DFT results

## ordered Ba0.5Sr0.5Hf0.5Zr0.5O3 (F-43m, cubic)
r²SCAN results
number of electrons in occupied 5p states per Ba atom: 5.9
Ba 5p-band center vs. VBM (occupied states): -10.54 eV
number of electrons in occupied 5d states per Hf atom: 1.8
Hf 5d-band center vs. VBM (occupied states): -2.84 eV
number of electrons in occupied 4d states per Zr atom: 1.8
Zr 4d-band center vs. VBM (occupied states): -2.86 eV

## Cs3HF2 (P-3m1, trigonal)
r2SCAN+rVV10 results
number of electrons in occupied 5p states per Cs atom: 5.9
Cs 5p-band center vs. VBM (occupied states): -7.91 eV
number of electrons in occupied 1s states per H atom: 1.6
H 1s-band center vs. VBM (occupied states): -0.09 eV
number of electrons in occupied 2p states per F atom: 5.8
F 2p-band center vs. VBM (occupied states): -3.06 eV

## LaIrAs2 (Cmcm, orthorhombic)
r²SCAN results
number of electrons in occupied 5d states per La atom: 2.1
mean energy of the filled lanthanum 5d states measured from the Fermi level: -3.12 eV
number of electrons in occupied 4f states per La atom: 0.2
mean energy of the filled lanthanum 4f states measured from the Fermi level: -1.72 eV
number of electrons in occupied 5d states per Ir atom: 7.9
mean energy of the filled iridium 5d states measured from the Fermi level: -3.29 eV

## ZnGe2P (Pmm2, orthorhombic)
r²SCAN results
number of electrons in occupied 3p states per P atom: 4.0
mean energy of the filled phosphorus 3p states measured from the Fermi level: -3.26 eV

## TaFeNiRu (Pmmm, orthorhombic)
r²SCAN results
number of electrons in occupied 4d states per Ru atom: 7.4
mean energy of the filled ruthenium 4d states measured from the Fermi level: -2.86 eV

## BaMo6Te3S3 (P-6, hexagonal)
r2SCAN+rVV10 results
number of electrons in occupied 5p states per Te atom: 4.5
mean energy of the filled tellurium 5p states measured from the Fermi level: -3.42 eV
number of electrons in occupied 3p states per S atom: 4.6
mean energy of the filled sulfur 3p states measured from the Fermi level: -4.46 eV

## Zr3Ni2Ga4 (C2/m, monoclinic)
r²SCAN results
number of electrons in occupied 4p states per Ga atom: 2.4
mean energy of the filled gallium 4p states measured from the Fermi level: -2.76 eV

## ordered Ba3AsSe0.5S0.5 (P21/c, monoclinic)
r2SCAN+rVV10 results
number of electrons in occupied 4p states per Se atom: 5.5
Se 4p-band center vs. VBM (occupied states): -3.59 eV
number of electrons in occupied 3p states per S atom: 5.5
S 3p-band center vs. VBM (occupied states): -3.82 eV

## Ba3ZrTi2O9 (P-3m1, trigonal)
r²SCAN results
number of electrons in occupied 2p states per O atom: 5.1
O 2p-band center vs. VBM (occupied states): -1.91 eV

## Rb2(H3PO4)(SeO4) (Pc, monoclinic)
r²SCAN results
number of electrons in occupied 4p states per Rb atom: 6.0
Rb 4p-band center vs. VBM (occupied states): -7.76 eV
number of electrons in occupied 1s states per H atom: 0.4
H 1s-band center vs. VBM (occupied states): -7.49 eV
number of electrons in occupied 3p states per P atom: 1.1
P 3p-band center vs. VBM (occupied states): -5.34 eV

## La3MgGa2 (P4/mmm)
r²SCAN results
number of electrons in occupied 4p states per Ga atom: 1.9
mean energy of the filled gallium 4p states measured from the Fermi level: -1.45 eV

## Rb2HgTe2 (Ibam, orthorhombic)
r2SCAN+rVV10 results
number of electrons in occupied 4p states per Rb atom: 6.0
Rb 4p-band center vs. VBM (occupied states): -11.07 eV
number of electrons in occupied 5d states per Hg atom: 10
Hg 5d-band center vs. VBM (occupied states): -6.51 eV
number of electrons in occupied 5s states per Te atom: 1.9
Te 5s-band center vs. VBM (occupied states): -10.04 eV

## vacancy-ordered double perovskite Cs2PtBr6 (Fm-3m)
r2SCAN+rVV10 results
number of electrons in occupied 5p states per Cs atom: 6.0
Cs 5p-band center vs. VBM (occupied states): -6.34 eV
number of electrons in occupied 5d states per Pt atom: 8.3
Pt 5d-band center vs. VBM (occupied states): -3.22 eV
number of electrons in occupied 4p states per Br atom: 5.4
Br 4p-band center vs. VBM (occupied states): -1.42 eV

## Mo3Al4Ge2 (C2, monoclinic)
r²SCAN results
number of electrons in occupied 4p states per Ge atom: 2.7
mean energy of the filled germanium 4p states measured from the Fermi level: -3.76 eV

## YZn5 (P6/mmm, hexagonal)
r²SCAN results
number of electrons in occupied 4d states per Y atom: 2.9
mean energy of the filled yttrium 4d states measured from the Fermi level: -2.20 eV
number of electrons in occupied 3d states per Zn atom: 10
mean energy of the filled zinc 3d states measured from the Fermi level: -7.76 eV

## Co2FeGa (P4/mmm, tetragonal)
r²SCAN results
number of electrons in occupied 4p states per Ga atom: 2.6
mean energy of the filled gallium 4p states measured from the Fermi level: -4.51 eV

## Cs2W3O9(TeO3) (P63, hexagonal)
r²SCAN results
number of electrons in occupied 5p states per Te atom: 1.9
Te 5p-band center vs. VBM (occupied states): -3.56 eV
number of electrons in occupied 2p states per O atom: 4.9
O 2p-band center vs. VBM (occupied states): -2.41 eV

## UB12H12 (P31c, trigonal)
r²SCAN results
number of electrons in occupied 1s states per H atom: 0.9
H 1s-band center vs. VBM (occupied states): -7.66 eV

## LaZnSn2 (P4/nmm)
r²SCAN results
number of electrons in occupied 5d states per La atom: 2.4
mean energy of the filled lanthanum 5d states measured from the Fermi level: -2.11 eV
number of electrons in occupied 4f states per La atom: 0.2
mean energy of the filled lanthanum 4f states measured from the Fermi level: -1.35 eV
number of electrons in occupied 3d states per Zn atom: 10
mean energy of the filled zinc 3d states measured from the Fermi level: -7.63 eV

## AgIn3Sn (Fmmm, orthorhombic)
r²SCAN results
number of electrons in occupied 4d states per Ag atom: 9.8
mean energy of the filled silver 4d states measured from the Fermi level: -5.47 eV
number of electrons in occupied 5s states per In atom: 1.3
mean energy of the filled indium 5s states measured from the Fermi level: -4.98 eV
number of electrons in occupied 5p states per In atom: 1.9
mean energy of the filled indium 5p states measured from the Fermi level: -3.48 eV

## Zr2Ni2Zn (Immm, orthorhombic)
r²SCAN results
number of electrons in occupied 4d states per Zr atom: 3.3
mean energy of the filled zirconium 4d states measured from the Fermi level: -2.16 eV
number of electrons in occupied 3d states per Ni atom: 8.8
mean energy of the filled nickel 3d states measured from the Fermi level: -2.44 eV
number of electrons in occupied 3d states per Zn atom: 9.9
mean energy of the filled zinc 3d states measured from the Fermi level: -7.38 eV

## Sc2GaVO6 (R3, rhombohedral)
r2SCAN+U results
number of electrons in occupied 3d states per Sc atom: 1.2
Sc 3d-band center vs. VBM (occupied states): -4.36 eV
number of electrons in occupied 4s states per Ga atom: 0.5
Ga 4s-band center vs. VBM (occupied states): -7.44 eV
number of electrons in occupied 4p states per Ga atom: 0.7
Ga 4p-band center vs. VBM (occupied states): -5.42 eV

## YbFe2Si2 (I4/mmm, tetragonal)
r²SCAN results
number of electrons in occupied 3p states per Si atom: 3.1
mean energy of the filled silicon 3p states measured from the Fermi level: -3.35 eV

## AgZn2GaSe4 (I-42m, tetragonal)
r²SCAN results
number of electrons in occupied 4d states per Ag atom: 9.9
Ag 4d-band center vs. VBM (occupied states): -2.98 eV
number of electrons in occupied 3d states per Zn atom: 10
Zn 3d-band center vs. VBM (occupied states): -6.68 eV
number of electrons in occupied 4s states per Ga atom: 1.0
Ga 4s-band center vs. VBM (occupied states): -7.60 eV

## Sc3CrGa3Ge2 (P-62m, hexagonal)
r²SCAN results
number of electrons in occupied 3d states per Sc atom: 1.9
mean energy of the filled scandium 3d states measured from the Fermi level: -2.28 eV
number of electrons in occupied 3d states per Cr atom: 5.1
mean energy of the filled chromium 3d states measured from the Fermi level: -2.21 eV
number of electrons in occupied 4s states per Ga atom: 1.1
mean energy of the filled gallium 4s states measured from the Fermi level: -7.12 eV

## Au6InO8Cl (Fm-3m)
r²SCAN results
number of electrons in occupied 5d states per Au atom: 9.1
mean energy of the filled gold 5d states measured from the Fermi level: -4.36 eV
number of electrons in occupied 5s states per In atom: 0.7
mean energy of the filled indium 5s states measured from the Fermi level: -6.28 eV
number of electrons in occupied 5p states per In atom: 0.7
mean energy of the filled indium 5p states measured from the Fermi level: -5.11 eV

## NaNpI4 (C2/m, monoclinic)
r2SCAN+rVV10 results
number of electrons in occupied 6d states per Np atom: 1.9
number of electrons in occupied 5f states per Np atom: 4.2
Np 5f-band center vs. VBM (occupied states): -0.47 eV
number of electrons in occupied 5p states per I atom: 5.3
I 5p-band center vs. VBM (occupied states): -2.29 eV

## MgNiAl3 (P21/m)
r²SCAN results
number of electrons in occupied 3d states per Ni atom: 9.0
mean energy of the filled nickel 3d states measured from the Fermi level: -2.50 eV
number of electrons in occupied 3p states per Al atom: 2.4
mean energy of the filled aluminum 3p states measured from the Fermi level: -3.73 eV

## Rh3IrSn4 (Pm, monoclinic)
r²SCAN results
number of electrons in occupied 4d states per Rh atom: 8.5
mean energy of the filled rhodium 4d states measured from the Fermi level: -2.36 eV
number of electrons in occupied 5d states per Ir atom: 8.2
mean energy of the filled iridium 5d states measured from the Fermi level: -2.55 eV
number of electrons in occupied 5s states per Sn atom: 1.4
mean energy of the filled tin 5s states measured from the Fermi level: -7.66 eV

## Re2Te3S (P-1)
r2SCAN+rVV10 results
number of electrons in occupied 3p states per S atom: 4.3
S 3p-band center vs. VBM (occupied states): -4.84 eV

## ordered BaMg0.5Zn0.5Ag3 (C2/m, monoclinic)
r²SCAN results
number of electrons in occupied 5p states per Ba atom: 6.0
mean energy of the filled barium 5p states measured from the Fermi level: -14.26 eV
number of electrons in occupied 4d states per Ag atom: 9.9
mean energy of the filled silver 4d states measured from the Fermi level: -4.93 eV
number of electrons in occupied 3d states per Zn atom: 10
mean energy of the filled zinc 3d states measured from the Fermi level: -7.46 eV

## In (indium) (Fmmm, orthorhombic)
r²SCAN results
number of electrons in occupied 5s states per In atom: 1.3
mean energy of the filled indium 5s states measured from the Fermi level: -4.71 eV
number of electrons in occupied 5p states per In atom: 1.7
mean energy of the filled indium 5p states measured from the Fermi level: -3.39 eV